First-principles data

According to r2SCAN+rVV10, AgBaBr3 [C2/m, #12] has an atomic volume of 32.9 Å3/atom.

According to r2SCAN with spin–orbit coupling, C3Lu2N6 [R32, #155] has a valence-band spin splitting Δv of 6 meV and a SOC-induced conduction-band spin splitting of 39 meV.

At the DFT-r2SCAN level, Ge2LaMgNi2 [P-3m1, #164] shows a magnitude of CQ(Mg) of 5.08 MHz, a highest-frequency Mg NQR line of 1.52 MHz, a Ni-site Vzz of 1.68 ×10²¹ V/m², a (Vxx − Vyy)/Vzz at the Ni site of 0.00, a magnitude of CQ(Ni) of 6.57 MHz and a highest-frequency Ni NQR line of 3.28 MHz.

At the DFT-r2SCAN level, Au3Ga4La2Pt [P-4m2, #115] shows a nearest-neighbour Au–Ga distance of 2.54 angstrom, a nearest-neighbour Pt–Ga distance of 2.57 angstrom and a nearest-neighbour La–Au distance of 3.38 angstrom.

According to DFT-r2SCAN, GaLaRh2Sn [P4/nmm, #129] has a La-site Vzz of -1.83 ×10²¹ V/m², a (Vxx − Vyy)/Vzz at the La site of 0.00, a magnitude of CQ(La) of 9.10 MHz, a highest-frequency La NQR line of 1.95 MHz, a Ga-site Vzz of 2.43 ×10²¹ V/m² and a (Vxx − Vyy)/Vzz at the Ga site of 0.00.

According to r2SCAN shifted to the HSE06 gap, Ce2Na3NpS6 [C2/m, #12] has a refractive index at 589 nm normal to the ab plane of 2.16, a n (E ∥ b, λ = 589 nm) of 2.52 and an index of refraction for a-polarized light (589 nm) of 2.52.

At the r2SCAN+U level, AlFeO6Y2 [P21/c, #14] shows an elastic shear modulus of 106 GPa, a Young's modulus of elasticity of 271 GPa, a lateral contraction ratio ν of 0.28, a density of 5.50 g cm⁻³, a bulk modulus (K) of 203 GPa and a universal anisotropy index A^U of 0.15.

At the DFT-r2SCAN level, F12PRb6 [R-3, #148] shows a net magnetic moment μ of 0.05 μ_B/atom.

At the DFT-HSE06 level, FeH8Na6 [Fm-3m, #225] shows a theoretical minimum direct band gap of 2.60 eV and a theoretical SOC-corrected band gap of 2.58 eV.

According to r2SCAN+rVV10, NH4Sm(C2O4)(SO4)·H2O [P21/c, #14] has a mean atoms-in-molecules (AIM) basin volume for N of 14.3 Å3, a mean atoms-in-molecules (AIM) basin volume for H of 2.3 Å3, a mean atoms-in-molecules (AIM) basin volume for Sm of 14.7 Å3, a mean atoms-in-molecules (AIM) basin volume for C of 4.3 Å3, a mean atoms-in-molecules (AIM) basin volume for S of 3.5 Å3 and a mean atoms-in-molecules (AIM) basin volume for O of 15.3 Å3.

At the r2SCAN+rVV10 level, Bi2In6Pd [P-62m, #189] shows a palladium 4d occupation number per atom of 9.3, a Pd 4d-band center vs. EF (occupied states) of -3.52 eV, an indium 5s occupation number per atom of 1.3, an In 5s-band center vs. EF (occupied states) of -4.74 eV, an indium 5p occupation number per atom of 1.7 and a bismuth 6s occupation number per atom of 1.7.

At the DFT-r2SCAN level, Nb4Sb4Ta [I4/m, #87] shows a bare intraband plasma frequency ħω_p of 2.63 eV, a smallest eigenvalue of the unscreened plasma frequency tensor of 2.45 eV, an energy of the lowest plasmon mode of 18.96 eV, a solar absorptance at zero transmittance of 47 %, a light transmittance τv of a 10 nm layer of 25 % and a bandwidth of hyperbolic dispersion of 0.00 eV.

At the r2SCAN+rVV10 level, Cs2NpPu2S6 [C2/m, #12] shows a mean Bader charge on cesium atoms of 0.82 e, a mean Bader charge on neptunium atoms of 2.02 e, a mean Bader charge on plutonium atoms of 1.83 e and a mean Bader charge on sulfur atoms of -1.22 e.

At the DFT-r2SCAN level, RhZn3 [Pmmn, #59] shows a rhodium 4d occupation number per atom of 8.9, a Rh 4d-band center vs. EF (occupied states) of -2.51 eV, a zinc 3d occupation number per atom of 10 and a Zn 3d-band center vs. EF (occupied states) of -7.63 eV.

According to DFT-r2SCAN, HfMo2 [I4/mmm, #139] has a Hf-site Vzz of -4.69 ×10²¹ V/m², a (Vxx − Vyy)/Vzz at the Hf site of 0.00, a magnitude of CQ(Hf) of 382 MHz, a highest-frequency Hf NQR line of 81.9 MHz, a Mo-site Vzz of 2.50 ×10²¹ V/m² and a (Vxx − Vyy)/Vzz at the Mo site of 0.00.

According to r2SCAN+U, Cu2F4Tl [C2/c, #15] has a thallium 6s occupation number per atom of 1.9, a centre of gravity of the occupied Tl 6s states with respect to the top of the valence band of -3.72 eV, a thallium 6p occupation number per atom of 0.5, a centre of gravity of the occupied Tl 6p states with respect to the top of the valence band of -5.12 eV, a copper 3d occupation number per atom of 9.5 and a centre of gravity of the occupied Cu 3d states with respect to the top of the valence band of -3.00 eV.